Simulation summary

Task: estimate the TASK result for In on Hf's site near the interface of amorphous HfO2 on amorphous InGaZn4O7 (5.8 Å into the amorphous HfO2 from interface 1, at a site bonded to 7 O) (remark: one site in one model; shallow levels aren't counted).
Answer: stable charge across the gap of amorphous InGaZn4O7 -1 e

Task: estimate the ωB97M-V//r²SCAN+rVV10 result for the etch step (*O)2Si(OH)2 + H2O(g) + H2O(g) → (*O)Si(OH)3 + *OH + H2O(g) (H2O breaking the Si-O back bond, with a second H2O as the proton's relay) on a-SiO₂ surface, OH coverage 4.1 nm⁻² (Si site, starting Si-O bonds (Å): 1.60, 1.63, 1.64, 1.64, cell 1.45 nm²) (remark: not checked against measurements; one patch of a glass that a learned potential made; one site of one small amorphous model; the surface is metastable, as it has a lower form).
Answer: co-adsorption energy of both molecules before reaction (negative if bound) -1.24 eV

Task: estimate the rev-vdW-DF2 result for solid Ti(C8H14NO2)2(OiPr)2 (C8H14NO2 has SMILES CCN(CC)C(=O)C=C(C)[O-]) (molecular crystal, SG P21/c, 4 f.u./primitive cell, hypothetical packing modeled on the Zr analog).
Answer: mean Ti-O bond length 1.975 Å, shortest intermolecular C-H contact 2.75 Å, shortest intermolecular H-H contact 2.22 Å, shortest intermolecular O-H contact 2.54 Å and shortest intermolecular Ti-C contact 4.13 Å

Q: What does r²SCAN+rVV10 give for the polar Pca2₁ phase of HfO₂ with 3.12 cat.% Ba and compensating vacancies on 1.56% of O sites (+2% biaxially strained (001) film, disorder represented by a single Hf₃₁BaO₆₃ SQS, concerted polarization flip, polar and spacer layers exchanging roles) (remark: this method missed its lab check; real films switch at far lower fields)?
A: The intrinsic coercive field from the path's steepest slope (forward) is 16.9 MV/cm and the intrinsic coercive field from the path's steepest slope (backward) is 14.2 MV/cm.

Task: estimate the dielectric-dependent range-separated hybrid r²SCAN result for an adatom of Al on free-standing monolayer GaSe (remark: the defect holds the carrier little better than the perfect sheet does; such values missed their lab check).
Answer: transition level above valence band (+2/+1) -0.10 eV, transition level below conduction band (+2/+1) 3.84 eV and transition level relative to the vacuum level (+2/+1) -6.89 eV

Task: estimate the HSE06-D3//r²SCAN+rVV10 result for Si2Cl6 adsorbed on Si(100)-(2×1), with one NH2 and one H on each dimer, and every NH2 on the same side of the row (coverage 0.85 per nm², intact) (remark: not checked against measurements).
Answer: adsorption energy (negative if bound) -0.79 eV

Task: estimate the r2SCAN meta-GGA result for an O atom (bonded to 1 In and 3 Zn at 1.91 to 2.16 Å) in amorphous InGaZnO4 (cooled at 3 K/ps) (defect-free, quenched sample 4) (remark: such values missed their lab check; a learned potential made the glass).
Answer: quadrupole coupling C_Q of ¹⁷O 1.78 MHz and field-gradient asymmetry η 0.63

Q: What does transition-state theory on optB88-vdW//r²SCAN+rVV10 (no better than guessing on published processes) give for the initial uptake of bis(ethylcyclopentadienyl)ruthenium with no inhibitor on Cu₂O(100) representing native copper oxide (bridging OH density 5.6 nm⁻²) versus methyl-functionalized a-SiO₂ representing SiOCH (Si-CH₃ density 2.8 nm⁻², OH density 1.4 nm⁻²) (precursor supplied at 10 Pa) (remark: r2SCAN+rVV10 missed its lab check on sticking probabilities; first steps on ideal surfaces, not a film's selectivity; one patch of a glass that a learned potential made; the slab may have a lower form; this approach missed its lab check on selectivity; uptake on SiOCH may be too high; uptake on oxidised Cu may be too high)?
A: The log10 of the uptake rate on oxidised Cu over that on SiOCH (250 °C) is 6.1 and the log10 of the uptake rate on oxidised Cu over that on SiOCH (350 °C) is 4.5.

Q: What does ωB97M-V/SMD//B3LYP-D4 give for the cleavage of the Si–N bond by aqueous F⁻ in the Si(CH₃)₂(NH₂)-NHSiH₃ cluster model of SiCN (associative pathway, 3 additional explicit waters, etchant concentration 1 mol/L) (remark: this method missed its lab check; ωB97M-V's Si-N barriers are far below those from measured etch rates)?
A: The gas-phase electronic part of the Gibbs energy barrier at 25 °C is -20.6 kJ/mol, the continuum solvation part of the Gibbs energy barrier at 25 °C is 47.4 kJ/mol, the zero-point part of the Gibbs energy barrier at 25 °C is 6.9 kJ/mol, the thermal enthalpy part of the Gibbs energy barrier at 25 °C is -6.6 kJ/mol and the entropic (-TΔS) part of the Gibbs energy barrier at 25 °C is 70.4 kJ/mol.

Q: What does rev-vdW-DF2 give for the reaction SiF* → F* + Si* on Si-terminated NbSi₂(101̄2) (remark: not checked against measurements)?
A: The reaction energy (each species adsorbed separately) is 0.30 eV.

Q: What does binary-encounter-Bethe (BEB) theory on Hartree-Fock orbitals with an ωB97M-V threshold give for gaseous NbFCl3 (name: trichlorofluoroniobium) (remark: not checked against measurements; Hartree-Fock's electronic state may differ from DFT's)?
A: The peak total electron-impact ionization cross section is 13.3 Å² and the electron energy at the peak of the ionization cross section is 78 eV.

Task: estimate the r²SCAN + Boltzmann transport result for Al-terminated C2/m CuAl(001) under a thin melt-quenched TiN layer (layer of 44 atoms per nm², mean of 2 samples, cut with its top layer 0.22 Å above the next (Al) layer, termination variant 1, 146 Å² surface cell, cell with β = 125°) (remark: this method missed its lab check on pure metals; a learned potential made the layer; the bare face reconstructs in this cell; so thin a layer can crystallize, which makes the result depend on the cell).
Answer: diffuseness 1 - p of electron scattering (share of drift momentum lost, 0 if specular) 0.813, added resistivity times thickness per surface of a thick film (averaged over current directions) 19.07 μΩ cm nm, added resistivity times thickness per surface of a thick film (current along [010]) 14.96 μΩ cm nm and added resistivity times thickness per surface of a thick film (current along [100]) 23.17 μΩ cm nm

Task: estimate the r²SCAN+rVV10 result for the reaction N-H* + MoO2(acac)2 → N-MoO2(acac)* + Hacac (MoO2(acac)2 = bis(acetylacetonato)dioxomolybdenum) on amorphous Si3N4 with 4.3 NH2 and 4.3 NH per nm² (2.33 nm² cell) (remark: this method missed its lab check on barriers; a lower path may exist; its edge-sharing tetrahedra may be unusually reactive; one patch of a glass that a learned potential made; the slab has a lower form).
Answer: activation barrier (from the adsorbed state) 0.72 eV and transition-state energy (relative to the separated reactants) -0.49 eV

Task: estimate the DFT (PBEsol) result for cubic AlRu [Pm3̄m, cubic] (sheared along [001] on the (110) plane with hydrostatic pressure held at 8 GPa, remaining stresses relaxed, stress and strain referenced to the hydrostatically compressed crystal) (remark: past the first instability in r2SCAN).
Answer: true shear stress (at 21% shear strain) 21.0 GPa, true shear stress (at 24.5% shear strain) 21.1 GPa and true shear stress (at 28% shear strain) 20.7 GPa

Q: What does DD-r²SCAN give for interstitial Rh in monoclinic HfO2 [P21/c] (net spin 1 μB at charge +4 and 0 μB at charge +3) (remark: an unsure charge correction; such values missed their lab check)?
A: The relaxation energy (charge +4, from the geometry of charge +3) is 0.81 eV, the Huang Rhys factor (charge +4, from the geometry of charge +3) is 17, the effective phonon energy (charge +4, along the +4/+3 configuration coordinate) is 38 meV, the relaxation energy (charge +3, from the geometry of charge +4) is 0.85 eV, the Huang Rhys factor (charge +3, from the geometry of charge +4) is 19 and the effective phonon energy (charge +3, along the +4/+3 configuration coordinate) is 37 meV.

Task: estimate the DFT-LDA result for Ba-alloyed SrTiO₃ perovskite with 3 Ba on the Sr sublattice per 4 formula units (lowest arrangement found, (001) film at -1% biaxial strain, space group P4mm) (remark: not checked against measurements; functionals give different space groups; for one orientation of the dopants).
Answer: calculated band gap 1.84 eV